First-principles data

Crystal & Space group & Functional & Result \\
\hline
RhPO4 & Pnma & r²SCAN & formation energy -1.71 eV per atom \\
CaCuP (0001) & P6_3/mmc & r2SCAN+rVV10 & surface formation energy 1.39 J/m² \\